| Crystal | Space group | Theory | Remark | Result |
|---|---|---|---|---|
| MoRh5 | P-62m | DFT (r2SCAN) | - | elastic constant (C11) 482 GPa; elastic constant (C12) 195 GPa; elastic constant (C13) 183 GPa; elastic constant (C33) 535 GPa; elastic constant (C44) 99.0 GPa |
| intermetallic Zr₃Pd₁₂In | P4/mmm, tetragonal | DFT (r2SCAN) | metallic, and in good metals electrons carry most of the heat | bulk over shear modulus 2.19; longitudinal sound speed 5.15 km/s; transverse sound speed 2.74 km/s; mean sound speed 3.06 km/s; Debye temperature 362 K; minimum lattice thermal conductivity 0.93 W/(m K) |